Calculated properties

compound	space group	method	remark	result
GaAl4As3Sb2	I-4m2	r2SCAN+D3(BJ)-ATM+SOC	-	electron band mass 0.17 m0
Si<sub>3</sub>GeS<sub>4</sub>	C2	rev-vdW-DF2	doubtful: the cell and its end members may not have kept one structure	mixing enthalpy with respect to Imma SiS and Imma GeS 3.070 meV per atom
CaScCu<sub>2</sub>Ga<sub>2</sub>	P-3m1	r²SCAN	-	cell length a 4.304 angstrom; unit-cell edge length c 6.906 angstrom
In<sub>3</sub>Au<sub>2</sub>Sb<sub>2</sub>P<sub>3</sub>	Cm	r²SCAN	-	volume per atom 22 Å^3/atom